DFT results

1. diamond cubic elemental silicon in Fd$\bar{3}$m, $\mathrm{O_{i}}$-$\mathrm{N_{Si}}$ associate, charge 0, spin 1/2, about C1 symmetry, nucleus: Si with 4 Si at 2.35 to 2.36 Å, 3.73 Å from the atom with the most spin: HSE06 local spin population from Voronoi analysis 0.035 electrons, s-orbital spin population in the atom's PAW sphere 0.004 electrons, atomic p spin population ρ$_{p}$ (PAW sphere) 0.010 electrons, integrated d spin density inside the atomic PAW sphere 0.002 electrons
2. alpha-quartz silicon(IV) oxide in P3$_{2}$21, $\mathrm{Mg_{Si}}$, charge -1, spin 1/2, about C1 symmetry, nucleus: Si with 4 O at 1.60 to 1.62 Å, 3.5 Å from the atom with the most spin: PBEsol on HSE06 geometries (remark: HSE06, which gave the structure, may spread the hole too far) local spin population from Voronoi analysis 0.000 electrons
3. 4H-SiC in P63mc, Zn on Si's site, 4H polytype, charge +1, spin 3/2, on the hexagonal site of Si, about C3v symmetry, nucleus: Si with 4 C at 1.87 to 1.89 Å, 1.87 Å from the atom with the most spin, mean of 6 alike: PBEsol on HSE06 geometries local spin population from Voronoi analysis 0.013 electrons
4. monoclinic hafnium(IV) oxide, $\mathrm{V_{Hf}}$, charge -3, spin 1/2, about C1 symmetry, nucleus: Hf with 7 O at 2.03 to 2.28 Å, 2.05 Å from the atom with the most spin: PBEsol on HSE06 geometries (remark: this charge is never the stable one) local spin population from Voronoi analysis -0.010 electrons
5. cassiterite (tin(IV) oxide), $\mathrm{Fe_{Sn}}$, charge +1, spin 3/2, about D2h symmetry, nucleus: Sn with 6 O at 2.06 to 2.08 Å, 5.74 Å from the atom with the most spin, mean of 8 alike: HSE06 (remark: the ground state is unsure) local spin population from Voronoi analysis 0.000 electrons
6. monoclinic ZrO2 in P21/c, interstitial F next to interstitial H, charge -1, spin 1/2, about C1 symmetry, nucleus: Zr with 7 O at 2.08 to 2.27 Å, 3.24 Å from the atom with the most spin: r2SCAN on HSE06 geometries (remark: this charge is never the stable one) local spin population from Voronoi analysis 0.136 electrons
7. disilicon dinitride oxide (Si$_{2}$N$_{2}$O) in Cmc2$_{1}$, $\mathrm{V_{O}}$-$\mathrm{Al_{Si}}$ associate, charge 0, spin 1/2, about C1 symmetry, nucleus: Si with 1 O at 1.62 Å and 3 N at 1.72 to 1.74 Å, 3.02 Å from the atom with the most spin: HSE06 (remark: this charge is never the stable one) local spin population from Voronoi analysis 0.006 electrons, s-orbital spin population in the atom's PAW sphere 0.001 electrons, atomic p spin population ρ$_{p}$ (PAW sphere) 0.003 electrons, integrated d spin density inside the atomic PAW sphere 0.001 electrons
8. hafnium(IV) silicate (HfSiO$_{4}$) in I4$_{1}$/amd, $\mathrm{V_{Si}}$-$\mathrm{V_{O}}$ associate, charge -1, spin 1/2, about C1 symmetry, nucleus: Hf with 8 O at 1.92 to 2.37 Å, 4.48 Å from the atom with the most spin: PBEsol on HSE06 geometries (remark: this charge is never the stable one) local spin population from Voronoi analysis 0.005 electrons
9. zinc-blende SiGe, $\mathrm{V_{Si}}$-$\mathrm{P_{Si}}$ associate, an ordered alloy, charge 0, spin 1/2, about C1 symmetry, nucleus: Si with 4 Ge at 2.39 to 2.42 Å, 5.91 Å from the atom with the most spin: r2SCAN on HSE06 geometries (remark: the ground state is unsure) local spin population from Voronoi analysis 0.031 electrons
10. β-trisilicon tetranitride, $\mathrm{Fe_{Si}}$, charge -1, spin 5/2, about Cs symmetry, nucleus: Si with 4 N at 1.68 to 1.75 Å, 3.05 Å from the atom with the most spin, mean of 2 alike: r2SCAN on HSE06 geometries local spin population from Voronoi analysis 0.016 electrons
11. diamond-cubic germanium in Fd$\bar{3}$m, $\mathrm{O_{i}}$-$\mathrm{V_{Ge}}$ associate, at the measured lattice, charge -1, spin 1/2, about Cs symmetry, nucleus: Ge with 4 Ge at 2.46 to 2.55 Å, 5.55 Å from the atom with the most spin: HSE06 (remark: probably depends on the cell's size; sensitive to the k-mesh) local spin population from Voronoi analysis 0.060 electrons, s-orbital spin population in the atom's PAW sphere 0.010 electrons, atomic p spin population ρ$_{p}$ (PAW sphere) 0.021 electrons, integrated d spin density inside the atomic PAW sphere 0.001 electrons
12. cubic yttrium sesquioxide, $\mathrm{O_{i}}$, charge +1, spin 1/2, about C1 symmetry, nucleus: Y with 6 O at 2.16 to 2.32 Å, 2.29 Å from the atom with the most spin: DD-PBE0 on HSE06 geometries local spin population from Voronoi analysis -0.005 electrons
13. antiferrodistortive strontium titanium trioxide, $\mathrm{H_{i}}$-$\mathrm{V_{Sr}}$ associate, charge 0, spin 1/2, about C1 symmetry, nucleus: O with 2 Ti at 1.88 to 1.98 Å and 3 Sr at 2.70 to 2.78 Å, 2.76 Å from the atom with the most spin: r2SCAN on HSE06 geometries (remark: this charge is never the stable one; some of the distortion may be the host's own) local spin population from Voronoi analysis 0.056 electrons